## Sr₃Hf₂TiPt₆ (space group Cmmm)
r2SCAN+rVV10 results
remark: doubtful: it includes the strain energy of another functional's geometry
formation energy referenced to the P4/mmm phases of SrHfPt₂ and SrTiPt₂: 3.648 meV per atom